- cubic LaOF (F-43m): DFT-r2SCAN (remark: without LO-TO splitting) highest zone-center phonon 359 cm⁻¹
- Al2Mo (P4/mmm): HISS calculated band gap 0.00 eV; vs expt.: Al2Mo (phase not stated): band gap 0 eV (metallic, no gap)
- In4AsPBi2 (I-4), +1.5% biaxial strain in the (001) plane, other dimensions held: DFT-PBEsol energy relative to the unstrained cell 4.384 meV/atom, mean in-plane stress, positive in tension 1.425 GPa
- ZrZnSn (P63/mmc): DFT-r2SCAN volume 19.6 Å³ per atom
- SiGe (P-3m1): CHGNet 0.3.0 (machine-learned potential) volume 22.0 Å³ per atom
- GeSi5N8 (F-43m), at 6 GPa: WC calculated band gap 3.52 eV
- TaCs2SI5 (I4mm): DFT-PBEsol bulk modulus 11 GPa
- PdK2O2 (Immm): SevenNet-l3i5+D3(BJ) (machine-learned potential) volume 16.3 Å³ per atom
- WZrO4 (Pc): optB88-vdW+U density of states within about 0.4 eV of the Fermi level 0.374 states/eV per atom
- CrRbS2 (R3m), +1% biaxial strain in the (10-10) plane: SevenNet-l3i5 (machine-learned potential) energy relative to the unstrained cell 1.417 meV/atom, mean in-plane stress, positive in tension 1.030 GPa
- PbSiGe2 (C2/m), +2% uniaxial strain along [010]: optPBE-vdW density of states within about 0.2 eV of the Fermi level 0.074 states/eV per atom
- FeSeS (Pmn2_1), +2.25% shear strain between [010] and [001]: PET-OMat-S (machine-learned potential) energy relative to the unstrained cell 2.906 meV/atom, shear stress 2.716 GPa
- Cu3MoTi4 (P4mm): rMS-RPBEl density of states within about 0.2 eV of the Fermi level 0.867 states/eV per atom
- TaTiSi (Cmcm): DFT-PBEsol longitudinal speed of sound in a polycrystal 5.814 km/s, transverse speed of sound in a polycrystal 3.185 km/s, elastic Debye temperature 423.8 K
- SrGeO2 (Pmmn): DFT-PBEsol transverse speed of sound in a polycrystal 1.829 km/s, elastic Debye temperature 229.5 K
- CsK3Au2Bi2 (Pm): MGGAC electron effective mass 0.34 electron masses
- BaNiSn2Ge (I4mm): DFT-PBEsol phonon-limited resistivity at 300 K 22.6 μΩ cm
- Mg3CdO4 (P3m1): Hartree-Fock calculated smallest direct gap 10.46 eV
- MoNb4 (P-1): DFT-PBEsol density of states within about 0.4 eV of the Fermi level 1.121 states/eV per atom
- Bi2AgPO6 (P2/m): DFT-PBEsol (remark: doubtful: the cell and its end members may not have kept one structure) energy of mixing from AgBi3O6 and AgP3O6 in the P2/m structure 341.2 meV/atom
- AlGaPSb (P-4m2), at 1.5 GPa: DFT-PBEsol volume 23.8 Å³ per atom
- YBiF6 (Fm-3m): SevenNet-l3i5 (machine-learned potential) shear modulus (Hill average) 26.69 GPa, Young's modulus (Hill average) 69.96 GPa, Poisson's ratio (Hill average) 0.311
- Bi4Sb2Se3 (P-3m1), on the lattice of Bi4As2Se3: DFT (LDA) calculated smallest direct gap 0.444 eV
- LiAgGa2Se4 (I-4): DFT-PBEsol bulk modulus 48 GPa
- ZnInScSe3 (Cmcm), +1% biaxial strain in the (010) plane: DFT-r2SCAN (remark: without LO-TO splitting) highest zone-center phonon 259 cm⁻¹
- HfSeTe (C2/m): rev-vdW-DF2 density of states within about 0.2 eV of the Fermi level 0.122 states/eV per atom
- Pb2SeTe (R-3m), +3% biaxial strain in the (0001) plane: optB88-vdW energy relative to the unstrained cell 10.97 meV/atom, mean in-plane stress, positive in tension 1.679 GPa
- half-Heusler SnRhTa, +3% biaxial strain in the (001) plane: DFT-PBEsol energy relative to the unstrained cell 27.73 meV/atom, mean in-plane stress, positive in tension 7.686 GPa
- AlInBAs3 (P3m1): MACE-MPA-0 (machine-learned potential) shear modulus (Hill average) 25.66 GPa, Young's modulus (Hill average) 68.51 GPa, elastic constant C11 104.7 GPa, elastic constant C12 53.36 GPa, elastic constant C13 44.75 GPa, elastic constant C33 128.4 GPa
- FeB2O4 (C2/c): DFT-PBEsol (remark: not the ground state) formation energy -2.03 eV per atom
- Ga3AlN2Sb2 (P3m1): DFT (LDA) density of states within about 0.2 eV of the Fermi level 0.350 states/eV per atom
- SnSi2Ge4C (Pm): DFT-r2SCAN formation energy 0.34 eV per atom